First-principles data

r2SCAN ΔSCF on r2SCAN+rVV10 geometries gives a C atom (bonded to 3 H and N; one of 2 alike) of intact adsorbed SiMe3(NMe2) on clean Ru(0001) surface (areal coverage of 0.99 per square nanometer) (remark: its lab check passed, but had no case like this) a C 1s core-electron binding energy (CEBE) from EF on a scale anchored to one measured line of 285.54 eV.

HSE06 ΔSCF on r2SCAN+rVV10 geometries predicts that a C atom (in C5HF6O2; bonded to 3 F and C; C-F 1.33 to 1.35 Å, C-C 1.52 Å) of reacted hexafluoroacetylacetone (enol) (split into C5HF6O2 (on Si) and H (on O)) on dehydrated amorphous SiO2 with strained, exposed Si sites and 1.4 free OH/nm² (areal coverage of 0.69 per square nanometer) (remark: its lab check passed, but had no case like this; one small patch, and a learned potential made the glass; the surface is metastable, as it has a lower form; other products may be lower) has a C 1s BE (vs. E_vac of the adsorbate-free surface, one-point calibration to experiment) of 298.71 eV.

RPBE ΔSCF on r2SCAN+rVV10 geometries gives a C atom (in C3H5O2; bonded to 2 H and 2 C) of reacted EtCOOH (split into C3H5O2 (on Ti) and H (on Ti)) on bare (100) face of TiN (areal coverage of 0.86 per square nanometer) (remark: its lab check passed, but had no case like this; other products may be lower; the hole is probably overscreened in this small cell; a charge-transfer final state, so the main line may lie higher) a C 1s core-electron binding energy (CEBE) from EF on a scale anchored to one measured line of 286.13 eV.

r2SCAN ΔSCF on r2SCAN+rVV10 geometries gives a C atom (in C4H12NSi; bonded to 3 H and C; one of 2 alike) of the adsorbed product of the step N-H* + SiH2(NEt2)2 → N-SiH2(NEt2)* + HNEt2 on β-Si3N4 (0001) with surface densities of 6.0 nm⁻² for NH2 and 6.0 nm⁻² for NH (areal coverage of 0.67 per square nanometer) (remark: its lab check passed, but had no case like this; the product may have lower forms) a C 1s BE (vs. E_vac of the adsorbate-free surface, one-point calibration to experiment) of 289.32 eV.

PBEsol ΔSCF on r2SCAN+rVV10 geometries gives a C atom (in C6H16NSi; bonded to H, 2 C and N; one of 2 alike) of reacted SiH3(NiPr2) (split into C6H16NSi (on Ga and O) and H (on Zn)) on pristine am-InGaZnO4 surface (areal coverage of 0.86 per square nanometer) (remark: its lab check passed, but had no case like this; one small patch, and a learned potential made the glass; other products may be lower) a C 1s BE (vs. E_vac of the adsorbate-free surface, one-point calibration to experiment) of 292.02 eV.

HSE06 ΔSCF on r2SCAN+rVV10 geometries gives a C atom (in CH3Al; bonded to 3 H and Al) of the adsorbed product of the step O-H* + O-AlMe2* → (O)2AlMe* + CH4 (earlier: AlMe3 monomer binds at O-H and loses Me as CH4) on hydroxyl-terminated α-Al2O3(0001) at a bridging OH coverage of 15.3 nm⁻² (areal coverage of 0.73 per square nanometer) (remark: its lab check passed, but had no case like this; the product may have lower forms) a C 1s BE (vs. E_vac of the adsorbate-free surface, one-point calibration to experiment) of 288.16 eV.

PBEsol ΔSCF on r2SCAN+rVV10 geometries gives a C atom (in C6H18N3Ti; bonded to 3 H and N; C-N 1.46 Å; one of 5 alike) of the adsorbed product of the step Ti(NMe2)4 → Ti(NMe2)3* + NMe2* on clean Mo(110) surface (areal coverage of 0.89 per square nanometer) (remark: its lab check passed, but had no case like this; the product may have lower forms) a C 1s core-electron binding energy (CEBE) from EF on a scale anchored to one measured line of 285.55 eV.

PBEsol ΔSCF on r2SCAN+rVV10 geometries gives a C atom (bonded to 3 H and Si; one of 2 alike) of intact adsorbed SiMe2(NMe2)2 on clean W(110) surface (areal coverage of 0.88 per square nanometer) (remark: its lab check passed, but had no case like this; at best metastable, as a reacted form is lower) a C 1s core-electron binding energy (CEBE) from EF on a scale anchored to one measured line of 284.61 eV.

r2SCAN ΔSCF on r2SCAN+rVV10 geometries predicts that a C atom (in C5H9O2; bonded to H and 2 C) of reacted acetylacetone (enol) (turned into C5H9O2 (with H from the slab, on Si)) on H–Si(111) (one Si–H bond per top-layer atom) (areal coverage of 0.87 per square nanometer) (remark: other products may be lower) has a C 1s BE (vs. E_vac of the adsorbate-free surface, one-point calibration to experiment) of 288.52 eV.

r2SCAN ΔSCF on r2SCAN+rVV10 geometries gives a C atom (in C4O4W; bonded to O and W; one of 3 alike) of reacted W(CO)6 (split into C4O4W (on Al and Ru) and 2 × CO (on Ru)) on bare (110) face of RuAl (areal coverage of 1.00 per square nanometer) (remark: its lab check passed, but had no case like this; other products may be lower) a C 1s core-electron binding energy (CEBE) from EF on a scale anchored to one measured line of 285.16 eV.

RPBE ΔSCF on r2SCAN+rVV10 geometries predicts that a C atom (in C2H5S; bonded to 2 H, C and S) of reacted EtSH (split into C2H5S (on Co) and H (on Co)) on clean Co(0001) surface (areal coverage of 1.19 per square nanometer) (remark: its lab check passed, but had no case like this; other products may be lower) has a C 1s core-electron binding energy (CEBE) from EF on a scale anchored to one measured line of 284.84 eV.

HSE06 ΔSCF on r2SCAN+rVV10 geometries predicts that a C atom (bonded to 2 H, C and Ge; one of 4 alike) of gaseous tetraethylgermane (GeEt4) (isolated gas-phase molecule) has an EB(C 1s) (E_vac = 0, calibrated to one experimental line) of 289.66 eV and a C 1s CLS relative to C coordinated to 4 H in an isolated CH4 molecule of -1.18 eV.

PBEsol ΔSCF on r2SCAN+rVV10 geometries predicts that a C atom (in CH; bonded to H, and to O and Ir of the surface) of reacted CH2 (split into CH (on Ir and O) and H (on Ir)) on 0.25 ML O(fcc)/Ir(111)-(2×2) (areal coverage of 0.98 per square nanometer) (remark: other products may be lower) has a C 1s core-electron binding energy (CEBE) from EF on a scale anchored to one measured line of 285.26 eV.

RPBE ΔSCF on r2SCAN+rVV10 geometries gives a C atom (bonded to 3 H and N; one of 6 alike) of intact adsorbed HfCp(NMe2)3 on clean C54-TiSi2(001) (areal coverage of 0.64 per square nanometer) (remark: its lab check passed, but had no case like this; the thin slab distorts; the surface is metastable, as it has a lower form; partly dissociated, with a bond stretched by over 18%; the hole is probably overscreened in this small cell; a charge-transfer final state, so the main line may lie higher) a C 1s core-electron binding energy (CEBE) from EF on a scale anchored to one measured line of 285.99 eV.

r2SCAN ΔSCF on r2SCAN+rVV10 geometries predicts that a C atom (bonded to 3 H and N; C-N 1.49 Å) of intact adsorbed SiMe3(NMe2) on bare monoclinic HfO2(-111) (coverage 0.76 per nm²) (remark: its lab check passed, but had no case like this) has a C 1s BE (vs. E_vac of the adsorbate-free surface, one-point calibration to experiment) of 290.77 eV.

RPBE ΔSCF on r2SCAN+rVV10 geometries predicts that a C atom (in C5H5Mg; bonded to H, 2 C and Mg; one of 5 alike) of reacted MgCp2 (split into C5H5Mg (on Ni) and C5H5 (on Ni and Si)) on bare Pnma-NiSi(010) (shortest cell edge along b) (areal coverage of 0.89 per square nanometer) (remark: its lab check passed, but had no case like this; the thin slab distorts; the surface is metastable, as it has a lower form; other products may be lower; a charge-transfer final state, so the main line may lie higher) has a C 1s core-electron binding energy (CEBE) from EF on a scale anchored to one measured line of 284.45 eV.

r2SCAN ΔSCF on r2SCAN+rVV10 geometries gives a C atom (bonded to 3 H and C) of intact adsorbed acetic acid on bare (110) face of InP (areal coverage of 0.68 per square nanometer) (remark: its lab check passed, but had no case like this) a C 1s BE (vs. E_vac of the adsorbate-free surface, one-point calibration to experiment) of 290.79 eV.